Simulation summary

A two-dimensional (2D) nanosheet of ordered GeSe0.5Te0.5 (-0.75% biaxial strain in its plane) was studied in HSE06, where its electron affinity equals 3.24 eV.
A two-dimensional (2D) nanosheet of Pt3S2Te2Se2 (-1% biaxial strain in its plane) was studied in r²SCAN, where its electron affinity equals 4.44 eV.
Within r²SCAN, a sheet of AsTeCl (remark: doubtful) is found to have an electron affinity of 3.64 eV.
Within LDA, a two-dimensional (2D) nanosheet of InTe (on the lattice of InSe) is found to have an electron affinity of 3.90 eV.
Within HSE06, a two-dimensional (2D) nanosheet of GaB3N2P2 (-2% uniaxial strain in its plane, at right angles to a shortest lattice vector) (remark: doubtful: the cell may not be fully relaxed) is found to have an electron affinity of 3.25 eV.
Within LDA, a two-dimensional (2D) nanosheet of ScAlCl6 (+1.5% biaxial strain in its plane) is found to have an electron affinity of 4.63 eV.
Within r²SCAN, a two-dimensional (2D) nanosheet of VOCl (+2.4% biaxial strain in its plane) is found to have an electron affinity of 5.64 eV.
Within PBEsol, a sheet of ScSbSeTe2 (remark: doubtful) is found to have an electron affinity of 4.57 eV.